First-principles data

formula  case  method  remark  result
amorphous Ti35Al15N50 with one Ti atom replaced by Y  mean across local environments, one per site  RPBE on r²SCAN geometries  not checked against measurements; a learned potential made the glass  substitution energy (against bulk Y and bulk Ti) 0.07 eV
substitutional S at the Si site 2.6 Å below the Si/Ti-terminated Ti5Si3(0001) surface  -  BEEF-vdW on rescaled rev-vdW-DF2 geometries  the same calculation in rev-vdW-DF2 missed its lab check on pure metals  substitution energy (S taken from gaseous H2S minus H2, Si returned to solid Si) -0.52 eV
Pd in place of one Nb atom 4.6 Å below the Nb(110) surface  -  rev-vdW-DF2  this method missed its lab check on pure metals  substitution energy (Pd taken from solid Pd, Nb returned to solid Nb) -0.89 eV
Zn in place of one N atom in the top plane of the TiN(100) surface  Zn relaxes off the site  rev-vdW-DF2  this method missed its lab check on pure metals; run without spin, though it may be magnetic  substitution energy (Zn taken from solid Zn, N returned to gaseous NH3 minus 3/2 H2) 2.57 eV; segregation energy (from the like site 4.3 Å deep, negative if this site is favored) -3.82 eV
Nb substituting for one Ni atom at a depth of 0.2 Å in Al/Ni-terminated NiAl(110)  -  rev-vdW-DF2  this method missed its lab check on pure metals  substitution energy (Nb taken from solid Nb, Ni returned to ferromagnetic solid Ni) 1.77 eV; segregation energy (from the like site 4.2 Å deep, negative if this site is favored) -0.52 eV
Mg_Ta defect at a depth of 3.7 Å in N-terminated ε-TaN(10-11)  -  rev-vdW-DF2  this method missed its lab check on pure metals  substitution energy (Mg taken from solid Mg, Ta returned to solid Ta) 1.28 eV
substitutional Rh impurity at a lattice site 1.8 Å beneath the (100) surface of Cu  -  BEEF-vdW on rescaled rev-vdW-DF2 geometries  the same calculation in rev-vdW-DF2 missed its lab check on pure metals  substitution energy (Rh taken from solid Rh, Cu returned to solid Cu) -0.02 eV; segregation energy (from the like site 5.4 Å deep, negative if this site is favored) 0.07 eV
Rh substituting for one Si atom at a depth of 2.5 Å in Ni/Si-terminated NiSi(111)  lattice constants ordered b < a < c  r²SCAN+rVV10 on rescaled rev-vdW-DF2 geometries  the same calculation in rev-vdW-DF2 missed its lab check on pure metals  substitution energy (Rh taken from solid Rh, Si returned to solid Si) 1.40 eV; segregation energy (from the like site 4.9 Å deep, negative if this site is favored) -0.37 eV